Within HSE06, Sc on Zr's site next to interstitial H in monoclinic ZrO2 (P21/c) (charge -1, spin 1/2, about C1 symmetry, nucleus: Zr with 7 O at 2.09 to 2.26 Å, 3.35 Å from the atom with the most spin) (remark: hardly checked against measurements for such a metal; this charge is never the stable one; much of the isotropic part may be the PAW potential's error; the isotropic part is numerically unsure by about 3 MHz; the orbital term is left out, and may be large; the isotropic part lacks core polarization) is found to have an A(⁹¹Zr) principal value (smallest in magnitude) of 15.6 MHz, a ⁹¹Zr principal hyperfine coupling constant of intermediate magnitude of 30.4 MHz and a largest-magnitude principal value of the ⁹¹Zr hyperfine tensor of 33.0 MHz.